First-principles data

## monoclinic GaAl₂As₂Bi (space group Cm, monoclinic)
ωB97X results
calculated electronic band gap: 4.93 eV

## stannite CZTSe
r²SCAN results
lowest optical phonon frequency at Γ (imaginary shown as negative): 59.26 1/cm